Computed values

compound & system & functional & remark & partial charge of the attacked tungsten from Bader analysis [e] & Bader charge on the leaving O atom [e] \\
\hline
amorphous WO3 & reaction W-O + H2S → W-SH + H-O of one molecule with one W-O bond, at one 1.93 Å bond picked as typical, with the attacked W bonded to 6 O, and the leaving O to 2 W at an angle of 109° to the bond, before the molecule comes & r2SCAN+rVV10 & a learned potential made the glass; its cells are open ones, with large voids & 3.07 & -1.04 \\